Calculated properties

Sr4Hf3ZrO12 (P-1, no. 2), P on the O site (PO) (site 6 of 6), 1 of 24 replaced by r²SCAN50 (remark: doubtful) -> computed largest spacing between adjacent energy levels near the Fermi level 4.514 eV
Fe3Co2Pt4 (C2/m, no. 12) by DFT-PBEsol -> formation energy per atom -0.1 eV atom⁻¹
HgZn3S3Se (R3m, no. 160) by Stillinger-Weber (force field) -> Voigt–Reuss–Hill shear modulus 27.96 GPa, Hill-averaged Young's modulus 75.33 GPa, C11 123.7 GPa, C12 61.52 GPa, C13 60.40 GPa, C33 127.6 GPa
HfTaSi (P4/nmm, no. 129) by rev-vdW-DF2 -> density of states within about 0.2 eV of the Fermi energy 0.408 states/eV per atom
Au2Zn2In (I4/mmm, no. 139), neutral missing In atom (VIn), 25-atom simulation cell by DFT (r2SCAN) -> density of states within about 0.4 eV of the Fermi energy 0.293 states/eV per atom
La2Cu2Ga (P4/mbm) by N12 -> formation energy per atom -0.3 eV atom⁻¹
Ti6C5O (C2/m, no. 12) by DFT (r2SCAN) -> unit-cell parameter a 5.291 angstrom, unit cell dimension b 9.159 angstrom, length of lattice vector c 5.287 angstrom
Ge2Bi2Se5 (P-3m1, no. 164), free-standing 2D crystal, 1 ML by r²SCAN+rVV10 -> formation energy per atom -0.3 eV atom⁻¹
V4Al5 (I4/mmm, no. 139), W on the vanadium site (W_V), 1 of 12 replaced by DFT (r2SCAN) -> substitutional energy 0.5 eV
In5Ga2P7 (P1), Pb substituting for In (site 3 of 5), 1 in 10 by PBEsol+D3(BJ) -> computed largest spacing between adjacent energy levels near the Fermi level 0.318 eV, computed energy gap between occupied and unoccupied states 0.000 eV
(100)-oriented AgAl surface (P4/nmm, no. 129), 5.7 Å slab by TASK -> computed energy gap 0.0 eV
(001)-oriented yttrium disulfide surface (P21/c, no. 14), 11.6 Å slab by hybrid DFT (HSE06) -> computed smallest direct gap 2.315 eV